DFT (r2SCAN) gives Ca2Ru2O7 (space group P21) a rigidity modulus of 70 GPa and a Young's modulus of 180 GPa.
DFT (PBEsol) gives Zr3Mo3GeC5 (space group R3m) a rigidity modulus of 155 GPa and a Young's modulus of 386 GPa.
DFT (PBEsol) predicts that YSc7O4 (space group R3m) has a rigidity modulus of 48 GPa and a Young's modulus of 126 GPa.
DFT (r2SCAN) predicts that HfSnS3 (space group P21/c) has a rigidity modulus of 28 GPa and a Young's modulus of 67 GPa.